When a sulfur-on-oxygen substitution adjacent to a sulfur-on-oxygen substitution ($\mathrm{S_{O}}$–$\mathrm{S_{O}}$) in wurtzite ZnO (charge +2, atom: Zn with 2 O at 1.85 to 1.86 Å, 2 S at 2.38 Å and 1 Zn at 2.64 Å, 2.4 Å from the defect) is calculated with HSE06 ΔSCF on r2SCAN geometries (remark: such values missed their lab check, which had only other elements), the Zn 2p core-level shift relative to the perfect crystal is 1.99 eV. When a Zn atom (with a share of the trapped electrons; neighbours O at 2.01, 2.18 and 2.45 Å; nearest metal Ga at 2.50 Å; 1.44 Å from the defect) at an O vacancy (charge 0; the missing O was bonded to 2 Ga and 1 Zn; nearest metals Zn at 1.4 Å, Ga at 1.7 Å, Ga at 2.8 Å, Ga at 3.6 Å and In at 3.7 Å) in amorphous InGaZnO4 of low density (5.24 g/cm³) is calculated with LAK ΔSCF on r2SCAN geometries (remark: not checked against measurements; a learned potential made the glass), the ΔBE(Zn 2p) relative to the Zn mean in the defect-free film is 0.72 eV. When a metal with a share of the trapped electrons at interstitial H (charge -1; with two electrons trapped on metals) in a-In–Ga–Zn–O with cation ratio In:Ga:Zn = 2:1:2 is calculated with HSE06 ΔSCF on r2SCAN geometries (remark: not checked against measurements; a learned potential made the glass; without the cell's charged background, about 0.2 eV higher per unit of positive charge; some sites may ionize in a larger cell; most sites include a lasting rearrangement of the glass; most sites are probably less stable than at charge +1), the mean Zn 2p core-level binding-energy shift over 9 Zn sites (relative to the Zn mean in the defect-free film) is -0.13 eV, the ΔE$_{B}$(Zn 2p) relative to the Zn average in the defect-free film (minimum of 9 Zn sites) is -0.88 eV and the Zn 2p chemical shift with respect to the average Zn 2p binding energy in the defect-free film, highest of 9 sites where that atom is zinc is 0.26 eV. We ran HSE06 ΔSCF on r2SCAN geometries on a Zn atom (neighbours O at 1.94, 1.96 and 2.10 Å; H at 1.57 Å; nearest metal Zn at 2.82 Å; 1.57 Å from the defect) at an O vacancy holding one H (charge -1; as H on metal; the missing O was bonded to 1 In and 3 Zn; nearest metals In at 1.4 Å, Zn at 1.8 Å, Zn at 2.1 Å, Zn at 2.7 Å and Zn at 3.3 Å) in amorphous In-Zn-O with In:Zn = 1:3 (remark: not checked against measurements; a learned potential made the glass; it may ionize in a larger cell; metals trap two of the electrons, and in HSE06 such forms are almost never as stable as charge +1; without the cell's charged background, about 0.2 eV higher per unit of positive charge) and found that its ΔBE(Zn 2p) relative to the Zn mean in the defect-free film is -0.09 eV. When a Zn atom (with a share of the trapped electrons; neighbours O at 1.86, 2.00 and 2.21 Å; nearest metal In at 2.60 Å; 1.64 Å from the defect) at an O vacancy holding one H (charge -1; as H on metal; the missing O was bonded to 1 In, 1 Ga and 2 Zn; nearest metals Zn at 1.6 Å, In at 2.0 Å, In at 2.2 Å, Zn at 2.3 Å and Ga at 3.0 Å) in a-In–Ga–Zn–O with cation ratio In:Ga:Zn = 4:2:3 is calculated with HSE06 ΔSCF on r2SCAN geometries (remark: not checked against measurements; a learned potential made the glass; it may ionize in a larger cell; metals trap two of the electrons, and in HSE06 such forms are almost never as stable as charge +1; without the cell's charged background, about 0.2 eV higher per unit of positive charge), the ΔBE(Zn 2p) relative to the Zn mean in the defect-free film is 0.13 eV. When a Zn atom (bonded to 4 O at 1.92 to 1.98 Å; 6.3 Å into the amorphous InGaZnO4 from the interface) in a stack of bilayer of a-HfO$_{2}$ on top of a-InGaZnO$_{4}$ is calculated with r2SCAN ΔSCF on HSE06 geometries (remark: atoms' shifts narrowly missed their lab check; one small model of the interface), the zinc 2p binding energy minus its average over the interior of the amorphous InGaZnO$_{4}$ layer is -0.26 eV. We ran LAK ΔSCF on r2SCAN geometries on a Zn atom (neighbours O at 1.89, 2.06, 2.10, 2.16 and 2.18 Å; nearest metal In at 2.96 Å) in a-In–Ga–Zn–O with cation ratio In:Ga:Zn = 4:1:1 (defect-free, melt-quenched sample 3) (remark: not checked against measurements; a learned potential made the glass) and found that its ΔBE(Zn 2p) relative to the Zn mean in the defect-free film is -0.20 eV. When a Zn atom (neighbours O at 1.87, 1.93, 1.99 and 2.00 Å; nearest metal Zn at 2.92 Å; 2.75 Å from the defect) at interstitial H (charge +1; as a hydroxyl; nearest metals Zn at 2.2 Å, In at 2.5 Å, In at 2.5 Å, Zn at 2.7 Å and In at 2.8 Å) in amorphous In-Zn-O with In:Zn = 5:1 is calculated with HSE06 ΔSCF on r2SCAN geometries (remark: not checked against measurements; a learned potential made the glass; without the cell's charged background, about 0.2 eV higher per unit of positive charge), the ΔBE(Zn 2p) relative to the Zn mean in the defect-free film is -0.33 eV.